Computed values

| formula | case | theory | remark | stable charge with the Fermi level at the VBM of amorphous In2O3 [e] |
|---|---|---|---|---|
| an O vacancy with added S near the interface of amorphous HfO2 on amorphous In2O3 | 2.0 Å into the amorphous HfO2 from interface 1 | HISS | one site in one model; shallow levels aren't counted; includes a wider rearrangement of the stack; a more oxidized form may be more stable | 6 |